{"formula": "potassium iridium sulfide (KIrS2)", "sg": "R-3m", "xc": "LMBJ", "hole mass (harmonic mean over directions) [m_e]": 1.120}
{"formula": "Mg3Zn2Se2Te3", "sg": "Imm2", "xc": "r²SCAN", "remark": "doubtful", "hole mass (harmonic mean over directions) [m_e]": 0.431}
{"formula": "C2N2S3", "sg": "Pnma", "case": "using the C2N2Se3 cell parameters", "xc": "rVV10", "remark": "doubtful", "hole mass (harmonic mean over directions) [m_e]": 3.372}
{"formula": "lead tetroxide", "sg": "Pbam", "xc": "r²SCAN", "hole mass (harmonic mean over directions) [m_e]": 0.542}
{"formula": "Rb2CuCl3", "sg": "I4/mmm", "xc": "DFT-LDA", "hole mass (harmonic mean over directions) [m_e]": 2.476}
{"formula": "gallium aluminum arsenide (GaAl2As3)", "sg": "P3m1", "case": "biaxially strained by +2.4% in the (0001) plane", "xc": "GGA-PBEsol", "hole mass (harmonic mean over directions) [m_e]": 0.151, "energy relative to the unstrained cell [meV/atom]": 12.37, "mean in-plane stress, positive in tension [GPa]": 3.498}
{"formula": "C6HI2N3O6", "sg": "C2", "case": "P = 1.5 GPa", "xc": "rVV10", "remark": "doubtful", "hole mass (harmonic mean over directions) [m_e]": 4.514}
{"formula": "ScCa2SbO6", "sg": "Fm-3m", "xc": "r²SCAN", "remark": "doubtful", "hole mass (harmonic mean over directions) [m_e]": 1.172}
{"formula": "Mg7SnO8", "sg": "R-3m", "xc": "LMBJ", "remark": "doubtful: the gap is so narrow that the bands may be inverted", "hole mass (harmonic mean over directions) [m_e]": 0.794}
{"formula": "ordered ZnSn0.5Ge0.5O3", "sg": "R3", "xc": "r²SCAN", "hole mass (harmonic mean over directions) [m_e]": 2.697}
{"formula": "LaTaO4", "sg": "Cmc21", "case": "+3% uniaxial strain along [100]", "xc": "GGA-PBEsol", "remark": "doubtful", "hole mass (harmonic mean over directions) [m_e]": 2.415}
{"formula": "AgGdOS", "sg": "P4/nmm", "case": "using the GdAgOSe cell parameters", "xc": "PBEsol+U+SOC", "hole mass (harmonic mean over directions) [m_e]": 0.542, "largest spin moment on one atom [μB]": 6.813, "largest orbital moment on one atom, in size [μB]": 0.009}
{"formula": "ordered Sc0.25Al0.5Ga0.25N", "sg": "Cmmm", "xc": "mTASK", "hole mass (harmonic mean over directions) [m_e]": 0.579}
{"formula": "bismuth niobium oxide (Bi3NbO7)", "sg": "C2221", "xc": "r²SCAN", "remark": "doubtful", "hole mass (harmonic mean over directions) [m_e]": 1.438}
{"formula": "B5PAs3Sb", "sg": "R3m", "xc": "GFN1-xTB (tight binding)", "hole mass (harmonic mean over directions) [m_e]": 0.234}
{"formula": "Au2SiO3", "sg": "P21/m", "xc": "r2SCAN+D3(BJ)", "hole mass (harmonic mean over directions) [m_e]": 1.554}
{"formula": "C2H7N3O2", "sg": "P-1", "case": "P = 1 GPa", "xc": "MS1", "remark": "doubtful", "hole mass (harmonic mean over directions) [m_e]": 3.346}
{"formula": "B7N4P3", "sg": "I-4m2", "case": "+1% uniaxial strain along [100]", "xc": "GFN1-xTB (tight binding)", "hole mass (harmonic mean over directions) [m_e]": 0.524, "energy relative to the unstrained cell [meV/atom]": 1.331, "uniaxial stress, positive in tension [GPa]": 5.098}
{"formula": "2H-gallium monoarsenide", "xc": "r2SCAN+D4", "hole mass (harmonic mean over directions) [m_e]": 0.149, "median energy of the optical transitions [eV]": 4.217, "expt.": "GaAs (F-43m): hole mass 0.48 m_e"}
{"formula": "C8H4N2O2", "sg": "P21/c", "xc": "optPBE-vdW", "hole mass (harmonic mean over directions) [m_e]": 2.858}
{"formula": "HgLi2SiSe4", "sg": "Aem2", "xc": "SCAN+rVV10", "hole mass (harmonic mean over directions) [m_e]": 1.056}
{"formula": "rubidium indium bismuth bromide (Rb2InBiBr6)", "sg": "R3", "xc": "r²SCAN", "hole mass (harmonic mean over directions) [m_e]": 0.233}
{"formula": "urea (CH4N2O)", "sg": "P-421m", "xc": "DFT-LDA", "hole mass (harmonic mean over directions) [m_e]": 3.971}
{"formula": "ordered Mg0.5Zn0.5MoN2", "sg": "P-3m1", "xc": "GGA-PBEsol", "hole mass (harmonic mean over directions) [m_e]": 0.658, "shear modulus (Hill average) [GPa]": 126.9, "Young's modulus (Hill average) [GPa]": 327.9, "elastic constant C11 [GPa]": 531.3, "elastic constant C12 [GPa]": 162.3}
{"formula": "C6H12N3OP", "sg": "R3m", "xc": "MS1", "hole mass (harmonic mean over directions) [m_e]": 2.068}
{"formula": "pyrite-type GeN2", "case": "biaxially strained by -0.5% in the (001) plane", "xc": "GGA-PBEsol", "hole mass (harmonic mean over directions) [m_e]": 0.487, "energy relative to the unstrained cell [meV/atom]": 0.896, "mean in-plane stress, positive in tension [GPa]": -3.023}
{"formula": "CH7N7O4", "sg": "Pc", "case": "biaxially strained by +1.2% in the (001) plane", "xc": "DFT-LDA", "remark": "doubtful", "hole mass (harmonic mean over directions) [m_e]": 4.808}
{"formula": "stibnite (antimony(III) sulfide)", "case": "+2.25% [001]/[010] shear strain", "xc": "r2SCAN+D3(BJ)", "hole mass (harmonic mean over directions) [m_e]": 0.657, "energy relative to the unstrained cell [meV/atom]": 1.257, "shear stress [GPa]": 0.729}
{"formula": "β-krypton(II) fluoride", "sg": "P42/mnm", "case": "P = 3 GPa", "xc": "r2SCAN+D3(BJ)", "hole mass (harmonic mean over directions) [m_e]": 1.714}
{"formula": "C4H8N2S4", "sg": "C2/m", "xc": "r²SCAN", "hole mass (harmonic mean over directions) [m_e]": 1.005}
{"formula": "C4H8Cl2N8Zn", "sg": "P21/c", "case": "P = 6 GPa", "xc": "r2SCAN+rVV10", "hole mass (harmonic mean over directions) [m_e]": 5.548}
{"formula": "ordered Ga0.625Al0.375Se0.875S0.125", "sg": "P3m1", "case": "P = 2 GPa", "xc": "mTASK", "hole mass (harmonic mean over directions) [m_e]": 1.046}